Computed values

tetragonal Fe₆AlAsN₂ (space group I4̄2m) by PBE -> lattice constant a 5.198 Å, lattice constant c 7.771 Å, density 7.355 g/cm³, mean distance to the nearest neighbour 2.003 Å